Q: What does HSE06 with spin–orbit coupling give for electrons in Se2Zr (space group R-3m)?
A: The Seebeck coefficient at 600 K (doping 1e+18 per cm³) is -609 μV/K, the Seebeck coefficient at 600 K (doping 1e+19 per cm³) is -418 μV/K, the Seebeck coefficient at 600 K (doping 1e+20 per cm³) is -227 μV/K and the Seebeck coefficient at 600 K (doping 1e+21 per cm³) is -81 μV/K.

Q: What does r²SCAN give for BaLa2MnS5 (space group I4/mcm) (remark: without LO-TO splitting)?
A: The top optical phonon is 375 cm-1.

Task: estimate the r²SCAN result for ScAg2In (space group Fm-3m).
Answer: plasma energy 4.7 eV, root mean square Fermi speed 0.63 ×10⁶ m/s, coupling weighted logarithmic mean phonon energy 9.3 meV, coupling weighted root mean square phonon energy 14 meV, lambda times mean square phonon energy 62 meV² and phonon energy below which half of lambda lies 8.6 meV

Task: estimate the r²SCAN+rVV10 result for BiTe3Y (space group R3m) (at 300 K).
Answer: lattice thermal conductivity 2.2 W/(m K), isotopically pure lattice thermal conductivity 2.2 W/(m K), lattice thermal conductivity in 100 nm grains 1.5 W/(m K), lattice thermal diffusivity 1.9 mm²/s, isochoric heat capacity 1.17 MJ/(m³ K) and heat capacity weighted anharmonic linewidth percent of frequency 1.5

Q: What does HSE06 with spin–orbit coupling give for electrons in Au2K2P2Se6 (space group C2/m)?
A: The Seebeck coefficient at 900 K (doping 1e+18 per cm³) is -587 μV/K, the Seebeck coefficient at 900 K (doping 1e+19 per cm³) is -390 μV/K, the Seebeck coefficient at 900 K (doping 1e+20 per cm³) is -205 μV/K and the Seebeck coefficient at 900 K (doping 1e+21 per cm³) is -69 μV/K.

Q: What does r²SCAN+U give for Ca5Mn4O9 (space group Cm)?
A: The rms displacement along one axis at 298 K (Ca) is 0.070 Å, the rms displacement along one axis at 298 K (Mn) is 0.085 Å and the rms displacement along one axis at 298 K (O) is 0.080 Å.

Task: estimate the r²SCAN with spin–orbit coupling result for Rh3Si2Y (space group P6/mmm) (remark: The undoped crystal's own electrons and holes change the coefficient by 10 μV/K or more up to 10²¹ per cm³ at 300 K, up to 10²¹ at 600 K and up to 10²¹ at 900 K, and the second set's often at heavier doping and lower temperature too. Those values, of which some even have their sign reversed, hang on the overlap, and on giving electrons and holes the same relaxation time. HSE06 gives these bands no gap).
Answer: undoped Seebeck coefficient (300 K) -3 μV/K, undoped Seebeck coefficient (600 K) -6 μV/K and undoped Seebeck coefficient (900 K) -7 μV/K

Q: What does r²SCAN and HSE06 give for AgBiCu2F8 (space group I422) (remark: signs depend on the cell's orientation)?
A: The piezoelectric stress coefficient (e14) is -0.50 C/m².

Task: estimate the r²SCAN with spin–orbit coupling result for electrons in BeCdTe2 (space group Cm).
Answer: Seebeck coefficient at 600 K (doping 1e+18 per cm³) -622 μV/K, Seebeck coefficient at 600 K (doping 1e+19 per cm³) -426 μV/K, Seebeck coefficient at 600 K (doping 1e+20 per cm³) -240 μV/K and Seebeck coefficient at 600 K (doping 1e+21 per cm³) -96 μV/K

Q: What does r²SCAN give for CFLaN2 (space group P2_1/m) (at 300 K)?
A: The cubic forces at classical thermal displacements percent of harmonic is 15, the four phonon percent of heat carrying phonons scattering is 13 and the tunnelling percent of conductivity is 9.

Q: What does r²SCAN+U give for CaCrO(AsO4) (space group C2/c) (at 600 K)?
A: The cubic forces at classical thermal displacements percent of harmonic is 21, the four phonon percent of heat carrying phonons scattering is 16 and the tunnelling percent of conductivity is 26.

Q: What does r²SCAN give for AlAsSeZn (space group R3m)?
A: The mean longitudinal polar phonon is 36 meV.